Simulation summary

Task: estimate the PBEsol result for Ce3O8Zr (space group No. 12) (+0.75% (100) biaxial strain).
Answer: longest O bond length in the first coordination shell 2.754 Å and strain component in the direction normal to (100) -0.843 %

Q: What does PBE give for Na2CO3 (space group C2/m) (+1.5% biaxial strain in the (001) plane)?
A: The longest O bond length in the first coordination shell is 1.304 Å and the strain component in the direction normal to (001) is -1.413 %.

Task: estimate the PBEsol result for ordered Ge0.5Si0.5O2 (space group No. 65) (ε_[001] = +1%, uniaxial).
Answer: longest O bond length in the first coordination shell 1.921 Å and mean transverse strain ε_trans -0.321 %

Q: What does PBE give for lanthanum scandate (LaScO3) (space group No. 12) (at 12 gigapascals)?
A: The longest O bond length in the first coordination shell is 2.547 Å and the volume change is -8.549 %.